Simulation summary

ordered Ga$_{0.75}$Al$_{0.25}$As (space group No. 38) by DFT-HSE06 => highest zone-centre vibration of the computed cell 369.5 cm⁻¹
Cs$_2$Na$_2$ZrS$_3$Se (space group No. 1) by DFT-PBEsol => density 2.905 g/cm³, mean distance to the nearest neighbour 2.722 Å, lattice constant a 6.797 Å, lattice constant b 6.898 Å, lattice constant c 7.635 Å, mean distance from the Na site to its 4 nearest neighbours 2.836 Å
Cd$_2$HgSSe$_2$ (space group No. 156) by DFT-r2SCAN => lattice constant a 4.287 Å, lattice constant c 10.51 Å, density 6.109 g/cm³, mean distance to the nearest neighbour 2.608 Å
CuHg$_2$InTe$_4$ (space group No. 8), +3.6% isotropic strain within the (010) plane by DFT-PBEsol => energy relative to the unstrained cell 18.84 meV/atom, mean in-plane stress, positive in tension 2.594 GPa
ordered Cd$_{0.25}$Hg$_{0.75}$O (space group No. 221) by PET-OMAD-S (machine-learned potential) => volume 13.8 Å³ per atom
Ta$_2$Ru$_2$NiCo$_3$ (space group No. 12) by DFT-PBEsol => bulk modulus 277 GPa
GaAl3P4 (space group P3m1) by DFT-r2SCAN => density 2.780 g/cm³, mean distance to the nearest neighbour 2.367 Å, lattice constant a 3.861 Å, lattice constant c 12.70 Å, mean distance from the P site to its 4 nearest neighbours 2.370 Å
HfV$_2$MoO$_6$ (space group No. 146) by vdW-DF-cx (remark: doubtful) => net magnetic moment 0.20 μB per atom
TeSe3O (space group P1), +2% biaxial strain in the (010) plane by DFT-HSE06 => theoretical band gap 2.10 eV
NbCo$_3$S$_4$ (space group No. 215) by DFT-r2SCAN (remark: not the ground state; doubtful: the cells may be in different spin or electronic states, so their differences needn't come from the stated change) => lowest optical phonon at the zone centre (negative if imaginary) -625.2 cm⁻¹
Zr$_2$Ti$_3$VO$_2$ (space group No. 44) by DFT-r2SCAN => bulk modulus 161 GPa
HfV$_3$C$_4$ (space group No. 221) by DFT-PBEsol => formation energy -0.50 eV per atom